Simulation summary

formula  space group  method  result
Ru₅SiTi₄  P4/mmm  PET-OMAD-S (machine-learned potential)  minimum optical phonon frequency ω_min at the Γ point (imaginary modes negative) 68.96 cm⁻¹
SnTa  P2₁3  optB88-vdW  DOS within ~0.2 eV of E_F 0.399 states/eV per atom